Computed values

SnS (space group Imm2, no. 44) ((010) in-plane biaxial strain of -2.4%) was studied in rev-vdW-DF2, where its longest center-to-vertex distance in the S coordination polyhedron equals 2.922 Å and its out-of-plane strain normal to (010) equals 0.517 %.
Within PBE, AgCuAs₂S₂ (space group Pmn2₁, no. 31) ((001) in-plane biaxial strain of +0.5%) is found to have a longest center-to-vertex distance in the S coordination polyhedron of 2.543 Å and an out-of-plane strain normal to (001) of -0.595 %.
Within rVV10, ordered PdTe₀.₅Se₀.₅S (space group P2₁, no. 4) (under an applied pressure of 8 GPa) is found to have a longest center-to-vertex distance in the S coordination polyhedron of 2.573 Å and a (V − V_0)/V_0 of -15.10 %.
TaMo3S7Te (space group Cm) (-0.5% biaxial strain in the (100) plane) was studied in r²SCAN+D3(BJ), where its longest center-to-vertex distance in the S coordination polyhedron equals 2.451 Å and its out-of-plane strain normal to (100) equals 0.198 %.
Within PBE+D3(BJ), W3S5Se (space group Cm) (+2% biaxial strain in the (001) plane) is found to have a longest center-to-vertex distance in the S coordination polyhedron of 2.425 Å and an out-of-plane strain normal to (001) of -1.025 %.
CsGaS₂-mC16 (+0.5% [010] uniaxial strain) was studied in PBE, where its longest center-to-vertex distance in the S coordination polyhedron equals 2.326 Å and its average transverse strain equals -0.130 %.
Within PBEsol, Sr₃Nb₂S₇ (space group C2/m, no. 12) (under an applied pressure of 2 GPa) is found to have a longest center-to-vertex distance in the S coordination polyhedron of 2.449 Å and a (V − V_0)/V_0 of -2.403 %.
CuTaS₃ (space group Pnma, no. 62) ((001) in-plane biaxial strain of -1.2%) was studied in PBEsol, where its longest center-to-vertex distance in the S coordination polyhedron equals 2.678 Å and its out-of-plane strain normal to (001) equals 1.075 %.
Within PBE+D3(BJ), ordered TaS₀.₇₅Se₁.₂₅ (space group Pm, no. 6) ((001) in-plane biaxial strain of -0.5%) is found to have a longest center-to-vertex distance in the S coordination polyhedron of 2.474 Å and an out-of-plane strain normal to (001) of 0.153 %.
ordered WS₁.₅Te₀.₅ (space group Pmc2₁, no. 26) (-1.2% [100] uniaxial strain) was studied in PBE+D3(BJ), where its longest center-to-vertex distance in the S coordination polyhedron equals 2.420 Å and its average transverse strain equals 0.193 %.
ordered Mg₀.₂₅Zn₀.₇₅S (space group Pm, no. 6) (+2.4% [010] uniaxial strain) was studied in PBEsol, where its longest center-to-vertex distance in the S coordination polyhedron equals 2.445 Å and its average transverse strain equals -0.741 %.
Rb₂PtS₂ (space group Immm, no. 71) was studied in PBE, where its longest center-to-vertex distance in the S coordination polyhedron equals 2.394 Å.